surface step CH3CH2C(O)CHCHCHCHCH* + O* → CH3CH2C(O)CHCHCCHCH* + OH* on the (110) face of molybdenum by harmonic transition-state theory on rev-vdW-DF2 (remark: this method missed its lab check on barriers) -> log10 of the forward rate constant in s⁻¹ (200 °C, per site at unit coverages) -1.0, log10 of the forward rate constant in s⁻¹ (300 °C, per site at unit coverages) 1.4, log10 of the forward rate constant in s⁻¹ (400 °C, per site at unit coverages) 3.2, log10 of the backward rate constant in s⁻¹ (300 °C, per site at unit coverages) 6.9
elementary step CCHO* + * → CCO* + H* on Ru(10-15) by harmonic transition-state theory on r2SCAN+rVV10//rev-vdW-DF2 (remark: the same calculation in rev-vdW-DF2 missed its lab check on barriers) -> log10 of the forward rate constant in s⁻¹ (200 °C) 5.8, log10 of the forward rate constant in s⁻¹ (300 °C) 7.1, log10 of the forward rate constant in s⁻¹ (400 °C) 8.1, log10 of the backward rate constant in s⁻¹ (300 °C, per site at unit coverages) 6.1